Computed values

formula; symmetry; theory; ρλ figure of merit along the worst transport axis [×10⁻¹⁶ Ω m²]
Ni2SnTe; P-6m2; DFT-r2SCAN; 18.8
monoclinic Y5Rh; C2/m; DFT-r2SCAN; 44.3
MgCuAl3; Pnma; DFT-r2SCAN; 24.3
tetragonal Ti5Mn4Rh; P4/mmm; DFT-r2SCAN; 64.8
orthorhombic CaCu6Ga6; Immm; DFT-r2SCAN; 15.8
rhombohedral LaSc2Zn9; R-3m; DFT-r2SCAN; 14.7
tetragonal Sc5SnSe4; I4/m; DFT-r2SCAN; 18.5
orthorhombic TiNbPd2; Pmmm; DFT-r2SCAN; 17.7